{"compound": "the aqueous cleavage of the Si-O bond of Si(OSiH3)2(OH)-OH (a cluster model of SiO2) by F⁻", "system": "3 further explicit waters, etchant at 1 mol/L, associative path", "method": "DLPNO-CCSD(T)/CBS//B3LYP-D4 plus ωB97M-V/SMD solvation", "remark": "this method missed its lab check", "maximum Gibbs energy rise from the reactants or any minimum to a later transition state at 25 °C [kJ mol⁻¹]": 95.1, "log10 of the per-bond transition state theory rate in s⁻¹ at 25 °C in 1 M etchant": -3.9}
{"compound": "Si-Ge bond oxidation in an aqueous medium with H₂O₂ as the oxidizing agent (SiGe represented by a SiH₂(OH)-Ge(SiH₃)₃ cluster)", "system": "3 extra explicit H2O, [etchant] = 1 M, multistep oxidation, not the lowest path found", "method": "ωB97M-V/SMD//B3LYP-D4", "remark": "this method missed its lab check; ωB97M-V's barriers for Ge and SiGe are far above those from measured etch rates", "maximum Gibbs energy rise from the reactants or any minimum to a later transition state at 25 °C [kJ mol⁻¹]": 93.6}
{"compound": "aqueous-phase attack of the H₂PO₄⁻ ion that cleaves the Si–N bond of Si(NHSiH₃)₂(OH)-NHSiH₃ (a cluster representing silicon nitride)", "system": "extra explicit waters: 3, etchant: 1 M, mechanism: associative, path: alternative to the lowest found", "method": "LC-ωPBE-D3(BJ)/SMD//B3LYP-D4", "remark": "this method missed its lab check; ωB97M-V's Si-N barriers are far below those from measured etch rates", "maximum Gibbs energy rise from the reactants or any minimum to a later transition state at 25 °C [kJ mol⁻¹]": 59.7}
{"compound": "the aqueous cleavage of the Ge-Si bond of Ge(SiH3)2(OH)-SiH3 (a cluster model of SiGe) by HF", "system": "3 further explicit waters, etchant at 1 mol/L, direct path with no adduct", "method": "LC-ωPBE-D3(BJ)/SMD//B3LYP-D4", "remark": "this method missed its lab check; ωB97M-V's barriers for Ge and SiGe are far above those from measured etch rates", "maximum Gibbs energy rise from the reactants or any minimum to a later transition state at 25 °C [kJ mol⁻¹]": 169.2, "log10 of the per-bond transition state theory rate in s⁻¹ at 25 °C in 1 M etchant": -16.8}
{"compound": "splitting of the silicon–hydrogen bond of Si(SiH₃)(OH)₂–H (a cluster mimicking silicon) by HF dissolved in water", "system": "extra explicit waters: 3, etchant: 1 M, mechanism: associative, path: alternative to the lowest found", "method": "ωB97M-V/C-PCM//B3LYP-D4", "remark": "this method missed its lab check", "maximum Gibbs energy rise from the reactants or any minimum to a later transition state at 25 °C [kJ mol⁻¹]": 74.2}
{"compound": "F⁻-induced Si–N bond scission in Si(NHSiH₃)₂F-NHSiH₃ (a cluster representing silicon nitride) in water", "system": "3 additional explicit H₂O, etchant at 1 mol L⁻¹, associative reaction path", "method": "PBE0-D3(BJ)/SMD//B3LYP-D4", "remark": "this method missed its lab check; ωB97M-V's Si-N barriers are far below those from measured etch rates", "maximum Gibbs energy rise from the reactants or any minimum to a later transition state at 25 °C [kJ mol⁻¹]": 90.3, "log10 of the per-bond transition state theory rate in s⁻¹ at 25 °C in 1 M etchant": -3.0}
{"compound": "aqueous oxidation of the Si-H bond of Si(SiH3)(CH3)(OH)-H (a cluster model of silicon with carbon) by H2O2", "system": "extra explicit H2O: 3, etchant: 1 mol/L, reaction type: multistep oxidation", "method": "LC-ωPBE-D3(BJ)/SMD//B3LYP-D4", "remark": "this method missed its lab check", "maximum Gibbs energy rise from the reactants or any minimum to a later transition state at 25 °C [kJ mol⁻¹]": 131.0, "log10 of the per-bond transition state theory rate in s⁻¹ at 25 °C in 1 M etchant": -10.1}
{"compound": "neutral Si–Ge bond hydrolysis in SiHF₂–GeH₃ (SiGe cluster model) in water", "system": "alt. to lowest path found, associative mechanism, pure H₂O, 3 additional explicit H₂O", "method": "PBE0-D3(BJ)/SMD//B3LYP-D4", "remark": "this method missed its lab check; ωB97M-V's barriers for Ge and SiGe are far above those from measured etch rates", "maximum Gibbs energy rise from the reactants or any minimum to a later transition state at 25 °C [kJ mol⁻¹]": 63.8}
{"compound": "aqueous oxidation of the Si-H bond of Si(SiH3)(NH2)(OH)-H (a cluster model of silicon with nitrogen) by HO2⁻", "system": "3 extra explicit H2O, [etchant] = 1 M, multistep oxidation, not the lowest path found", "method": "DLPNO-CCSD(T)/CBS//B3LYP-D4 plus ωB97M-V/SMD solvation", "remark": "this method missed its lab check; rough, as a constrained structure stands in for a saddle", "maximum Gibbs energy rise from the reactants or any minimum to a later transition state at 25 °C [kJ mol⁻¹]": 56.8}
{"compound": "Ge-Si bond oxidation in an aqueous medium with Br₂ as the oxidizing agent (SiGe represented by a Ge(SiH₃)(OH)₂-SiH₃ cluster)", "system": "3 additional explicit water molecules, 1 M etchant, single-step oxidation", "method": "LC-ωPBE-D3(BJ)/SMD//B3LYP-D4", "remark": "this method missed its lab check; ωB97M-V's barriers for Ge and SiGe are far above those from measured etch rates", "maximum Gibbs energy rise from the reactants or any minimum to a later transition state at 25 °C [kJ mol⁻¹]": 100.0, "log10 of the per-bond transition state theory rate in s⁻¹ at 25 °C in 1 M etchant": -4.7}
{"compound": "neutral Ge–Si bond hydrolysis in Ge(GeH₃)(SiH₃)(OH)–SiH₃ (SiGe cluster model) in water", "system": "adduct-free direct route in pure H₂O, 3 explicit waters in addition to the reactants", "method": "ωB97M-V/C-PCM//B3LYP-D4", "remark": "this method missed its lab check; ωB97M-V's barriers for Ge and SiGe are far above those from measured etch rates", "maximum Gibbs energy rise from the reactants or any minimum to a later transition state at 25 °C [kJ mol⁻¹]": 169.8, "log10 k (Eyring, per bond, k in s⁻¹, 25 °C, pure water)": -17.0}
{"compound": "HF-induced Si–C bond scission in Si(OH)F₂–CH₃ (low-k OSG cluster model) in water", "system": "3 additional explicit H₂O, etchant at 1 mol L⁻¹, associative reaction path", "method": "ωB97M-V/C-PCM//B3LYP-D4", "remark": "this method missed its lab check", "maximum Gibbs energy rise from the reactants or any minimum to a later transition state at 25 °C [kJ mol⁻¹]": 154.7, "log10 of the per-bond transition state theory rate in s⁻¹ at 25 °C in 1 M etchant": -14.3}
{"compound": "F⁻-induced Si–N bond scission in SiF₃-NHSiH₃ (a cluster representing silicon nitride) in water", "system": "1 further explicit water, etchant at 1 mol/L, associative path", "method": "ωB97M-V/C-PCM//B3LYP-D4", "remark": "this method missed its lab check; another path, with a much lower barrier, may be taken instead; with so few waters the separated reactants lie too high, so the etchant seems too reactive; ωB97M-V's Si-N barriers are far below those from measured etch rates", "maximum Gibbs energy rise from the reactants or any minimum to a later transition state at 25 °C [kJ mol⁻¹]": 67.8, "log10 of the per-bond transition state theory rate in s⁻¹ at 25 °C in 1 M etchant": 0.9}
{"compound": "aqueous cleavage of the Si-O bond of Si(OH)3-OAl(OH)3⁻ (a cluster model of a silicate of Al) by water", "system": "alt. to lowest path found, associative mechanism, pure H₂O, 3 additional explicit H₂O", "method": "ωB97M-V/SMD//B3LYP-D4", "remark": "this method missed its lab check; the metal has fewer neighbors than in many solids, so may react far more easily than its film; the metal may hold too few waters; forms with a further bridge, which can be much lower, were left out", "maximum Gibbs energy rise from the reactants or any minimum to a later transition state at 25 °C [kJ mol⁻¹]": 114.1}
{"compound": "aqueous cleavage of the B-O bond of B(OH)2-OPO(OH)2 (a cluster model of borophosphosilicate glass) by water (helped by H3PO4)", "system": "3 additional explicit H₂O, etchant at 1 mol L⁻¹, associative reaction path", "method": "PBE0-D3(BJ)/SMD//B3LYP-D4", "remark": "this method missed its lab check", "maximum Gibbs energy rise from the reactants or any minimum to a later transition state at 25 °C [kJ mol⁻¹]": 30.4, "log10 of the per-bond transition state theory rate in s⁻¹ at 25 °C in 1 M etchant": 7.5}
{"compound": "the aqueous cleavage of the Ge-O bond of GeCl(OH)2-OGeH3 (a cluster model of GeO2) by HCl", "system": "3 further explicit waters, etchant at 1 mol/L, its parts already together, associative path", "method": "ωB97M-V/SMD//B3LYP-D4", "remark": "this method missed its lab check", "maximum Gibbs energy rise from the reactants or any minimum to a later transition state at 25 °C [kJ mol⁻¹]": 32.4, "log10 of the reaction rate per bond in 1/s from the Eyring equation at 25 °C with the preassociated etchant complex at 1 M": 7.1}
{"compound": "aqueous-phase attack of the HF₂⁻ ion that cleaves the Si–N bond of Si(OH)₃-NHSi(OH)₃ (a cluster representing silicon nitride)", "system": "3 additional explicit H₂O, etchant at 1 mol L⁻¹, associative reaction path", "method": "r²SCAN-D4/SMD//B3LYP-D4", "remark": "this method missed its lab check; ωB97M-V's Si-N barriers are far below those from measured etch rates", "maximum Gibbs energy rise from the reactants or any minimum to a later transition state at 25 °C [kJ mol⁻¹]": 42.8, "log10 of the per-bond transition state theory rate in s⁻¹ at 25 °C in 1 M etchant": 5.3}
{"compound": "aqueous cleavage of the Sn-O bond of Sn(CH3)(OH)2-OSn(OH)2CH3 (a cluster model of a tin-oxo resist) by HF with H3O⁺", "system": "with 3 extra waters treated explicitly, 1 mol L⁻¹ preassembled etchant, metal first coordinates the incoming group", "method": "r²SCAN-D4/SMD//B3LYP-D4", "remark": "this method missed its lab check; the metal has fewer neighbors than in many solids, so may react far more easily than its film; the metal may hold too few waters; ωB97M-V's barriers on metals are below measured ones; forms with a further bridge, which can be much lower, were left out", "maximum Gibbs energy rise from the reactants or any minimum to a later transition state at 25 °C [kJ mol⁻¹]": 43.7, "log10 of the reaction rate per bond in 1/s from the Eyring equation at 25 °C with the preassociated etchant complex at 1 M": 5.1}
{"compound": "F⁻ attack on an YCl₂(H₂O)-OY(OH)₂(H₂O) cluster representing Y₂O₃ with Y–O bond rupture in aqueous medium", "system": "pathway with the entering group first bound to the metal, at 1 M etchant with 3 more explicit waters", "method": "LC-ωPBE-D3(BJ)/SMD//B3LYP-D4", "remark": "this method missed its lab check; the metal has fewer neighbors than in many solids, so may react far more easily than its film; the metal may hold too few waters; ωB97M-V's barriers on metals are below measured ones; forms with a further bridge, which can be much lower, were left out", "maximum Gibbs energy rise from the reactants or any minimum to a later transition state at 25 °C [kJ mol⁻¹]": 47.0, "log10 of the per-bond transition state theory rate in s⁻¹ at 25 °C in 1 M etchant": 4.6}
{"compound": "the aqueous cleavage of the Ge-H bond of Ge(SiH3)2(OH)-H (a cluster model of SiGe) by OH⁻", "system": "3 further explicit waters, etchant at 1 mol/L, an alternative to the lowest path found, associative path", "method": "PBE0-D3(BJ)/SMD//B3LYP-D4", "remark": "this method missed its lab check; ωB97M-V's barriers for Ge and SiGe are far above those from measured etch rates", "maximum Gibbs energy rise from the reactants or any minimum to a later transition state at 25 °C [kJ mol⁻¹]": 99.4}
{"compound": "aqueous acid attack by H₃O⁺ on cluster-modeled SiCN (Si(CH₃)(OH)₂-NHSiH₃) with hydrolytic Si-N bond rupture", "system": "3 additional explicit H₂O, etchant at 1 mol L⁻¹, associative reaction path", "method": "ωB97M-V/SMD//B3LYP-D4", "remark": "this method missed its lab check; ωB97M-V's Si-N barriers are far below those from measured etch rates", "maximum Gibbs energy rise from the reactants or any minimum to a later transition state at 25 °C [kJ mol⁻¹]": 40.7, "log10 of the per-bond transition state theory rate in s⁻¹ at 25 °C in 1 M etchant": 5.7, "log_10 of the per-bond second-order Eyring rate constant (M⁻¹ s⁻¹) at 25 °C in the dilute limit": 5.7}
{"compound": "splitting of SiF₃–CH₃ (a cluster mimicking low-k organosilica) at the Si–C bond by OH⁻ under aqueous conditions", "system": "no further explicit waters, etchant at 1 mol/L, associative path", "method": "LC-ωPBE-D3(BJ)/SMD//B3LYP-D4", "remark": "this method missed its lab check; with so few waters the separated reactants lie too high, so the etchant seems too reactive", "maximum Gibbs energy rise from the reactants or any minimum to a later transition state at 25 °C [kJ mol⁻¹]": 156.7, "log10 of the per-bond transition state theory rate in s⁻¹ at 25 °C in 1 M etchant": -14.7}
{"compound": "aqueous cleavage of the Si-O bond of SiF-O at a corner of the cube Si8O12, whose other corners bear H (a cluster model of SiO2) by water", "system": "associative pathway in pure water, 3 extra explicit H2O", "method": "LC-ωPBE-D3(BJ)/SMD//B3LYP-D4", "remark": "this method missed its lab check", "maximum Gibbs energy rise from the reactants or any minimum to a later transition state at 25 °C [kJ mol⁻¹]": 60.3, "log10 k (Eyring, per bond, k in s⁻¹, 25 °C, pure water)": 2.2}
{"compound": "F⁻-assisted hydrolysis of the Si–N bond in the silicon nitride cluster model Si(NH₂)₃-NH₂ in aqueous solution", "system": "extra explicit waters: 3, etchant: 1 M, mechanism: associative, path: alternative to the lowest found", "method": "r²SCAN-D4/SMD//B3LYP-D4", "remark": "this method missed its lab check; ωB97M-V's Si-N barriers are far below those from measured etch rates", "maximum Gibbs energy rise from the reactants or any minimum to a later transition state at 25 °C [kJ mol⁻¹]": 88.7}
{"compound": "aqueous acid attack by H₃O⁺ on cluster-modeled GeO₂ (Ge(OH)₃-OGe(OH)₃) with hydrolytic Ge-O bond rupture", "system": "3 additional explicit H₂O, etchant at 1 mol L⁻¹, associative reaction path", "method": "r²SCAN-D4/SMD//B3LYP-D4", "remark": "this method missed its lab check; probably too high, as the hydronium must stay beside the bond", "maximum Gibbs energy rise from the reactants or any minimum to a later transition state at 25 °C [kJ mol⁻¹]": 45.9, "log10 of the per-bond transition state theory rate in s⁻¹ at 25 °C in 1 M etchant": 4.8}
{"compound": "the aqueous cleavage of the Si-O bond of Si(OSiH3)2(NH2)-OSiH3 (a cluster model of silicon oxynitride) by OH⁻", "system": "3 further explicit waters, etchant at 1 mol/L, associative path", "method": "ωB97M-V/C-PCM//B3LYP-D4", "remark": "this method missed its lab check", "maximum Gibbs energy rise from the reactants or any minimum to a later transition state at 25 °C [kJ mol⁻¹]": 45.5, "log10 of the per-bond transition state theory rate in s⁻¹ at 25 °C in 1 M etchant": 4.8}
{"compound": "aqueous cleavage of the Si-Si bond of SiH-Si under the dimer of a nine-atom cage cut from Si(100) and capped with H (a cluster model of silicon) by water", "system": "adduct-free direct route in pure H₂O, 3 explicit waters in addition to the reactants", "method": "r²SCAN-D4/SMD//B3LYP-D4", "remark": "this method missed its lab check", "maximum Gibbs energy rise from the reactants or any minimum to a later transition state at 25 °C [kJ mol⁻¹]": 124.1, "log10 k (Eyring, per bond, k in s⁻¹, 25 °C, pure water)": -8.9}
{"compound": "HF₂⁻-induced rupture of the Si–Si bond in the model SiGe cluster SiH(GeH₃)₂-SiH₃ in water", "system": "+3 explicit H2O, 1 M etchant, associative route, 2nd alternative to the lowest route found", "method": "ωB97M-V/C-PCM//B3LYP-D4", "remark": "this method missed its lab check", "maximum Gibbs energy rise from the reactants or any minimum to a later transition state at 25 °C [kJ mol⁻¹]": 122.0}
{"compound": "Si(OH)₂F-OSi(OH)₃ + OH⁻ + N(CH₃)₄⁺ reaction (aqueous, Si-O cleavage, SiO₂ cluster model)", "system": "associative reaction path, 1 M etchant as a preformed complex, 3 added explicit waters", "method": "ωB97M-V/SMD//B3LYP-D4", "remark": "this method missed its lab check", "maximum Gibbs energy rise from the reactants or any minimum to a later transition state at 25 °C [kJ mol⁻¹]": 43.1, "log10 of the reaction rate per bond in 1/s from the Eyring equation at 25 °C with the preassociated etchant complex at 1 M": 5.2}
{"compound": "wet-etch reaction in which liquid water breaks the Si-Si bond of silicon modeled as a SiH(SiH₃)(OH)-SiH₃ cluster", "system": "pure water, 3 explicit water molecules added, direct adduct-free alternative to the lowest pathway identified", "method": "PBE0-D3(BJ)/SMD//B3LYP-D4", "remark": "this method missed its lab check", "maximum Gibbs energy rise from the reactants or any minimum to a later transition state at 25 °C [kJ mol⁻¹]": 104.7}
{"compound": "Sn-O bond-breaking step in wet etching of a tin-oxo resist by aqueous H₃PO₄ (cluster model Sn(OH)₃-OSn(OH)₂CH₃)", "system": "microsolvated by 3 additional H2O, etchant at 1 M, associative route (new group binds the metal first), not the lowest identified", "method": "LC-ωPBE-D3(BJ)/SMD//B3LYP-D4", "remark": "this method missed its lab check; rough, as a constrained structure stands in for a saddle; the metal has fewer neighbors than in many solids, so may react far more easily than its film; the metal may hold too few waters; ωB97M-V's barriers on metals are below measured ones; forms with a further bridge, which can be much lower, were left out", "maximum Gibbs energy rise from the reactants or any minimum to a later transition state at 25 °C [kJ mol⁻¹]": 50.7}
{"compound": "aqueous-phase attack of the OH⁻ ion that cleaves the Si–N bond of Si(OH)₃-NH₂ (a cluster representing silicon nitride)", "system": "3 additional explicit H₂O, etchant at 1 mol L⁻¹, associative reaction path", "method": "DLPNO-CCSD(T)/CBS//B3LYP-D4 plus ωB97M-V/SMD solvation", "remark": "this method missed its lab check; ωB97M-V's Si-N barriers are far below those from measured etch rates", "maximum Gibbs energy rise from the reactants or any minimum to a later transition state at 25 °C [kJ mol⁻¹]": 48.7, "log10 of the per-bond transition state theory rate in s⁻¹ at 25 °C in 1 M etchant": 4.3}